First-principles data

| crystal | system | method | shortest bond length of Si at its most favourable position at the domain wall [Å] | Bader atomic charge of Si in the minimum-energy configuration at the domain wall [e] | smallest Si bond length, lower-energy domain [Å] | Bader charge of Si in its preferred domain [e] |
|---|---|---|---|---|---|---|
| Si in place of Al at the 180° domain wall on (21-30) in wurtzite AlN | an IDB* with a kink every 2½ cells, whose step moves those kinks, at -2% biaxial strain across the polar axis, charge +1, one defect per 81 Å² of wall | r²SCAN+rVV10 | 1.74 | 3.18 | 1.75 | 3.17 |